First-principles data

HISS run on nitrogen substituting for oxygen in amorphous indium gallium zinc oxide (In:Ga:Zn = 10:1:1), O site originally coordinated by four In atoms at 2.15, 2.15, 2.21 and 2.21 Å (remark: a learned potential made the glass; not checked against measurements, and a related check on crystals missed; one site in one model) finished: transition level below conduction band (+1/-1) = 1.47 eV, transition level above valence band (+1/-1) = 1.51 eV
optB88-vdW//r²SCAN+rVV10 run on clean W(110) surface, reaction Zr(NMe2)4 → C8H23N4Zr* + H* (by C-H scission; Zr(NMe2)4 = tetrakis(dimethylamido)zirconium), 1.13 nm² periodic slab model (remark: r2SCAN+rVV10 missed its lab check on barriers) finished: activation barrier (from the adsorbed state) = 0.43 eV, transition-state energy (relative to the separated reactants) = -3.09 eV
r²SCAN+rVV10//rev-vdW-DF2 run on CH3NHC* dissociation to CH3NC* + H* at the (111) surface of nickel (remark: the same calculation in rev-vdW-DF2 missed its lab check) finished: activation barrier from the adsorbed reactant = 1.26 eV
detailed balance with unit sticking on optB88-vdW//rev-vdW-DF2 run on Rh(211) with adsorbed cyclo-CH(CH2CH3)CH2CH2CH2CH2 (remark: the same calculation in rev-vdW-DF2 missed its lab check on binding energies) finished: log10 of the desorption rate constant in s⁻¹ (200 °C) = 4.8, log10 of the desorption rate constant in s⁻¹ (300 °C) = 6.9, log10 of the desorption rate constant in s⁻¹ (400 °C) = 8.4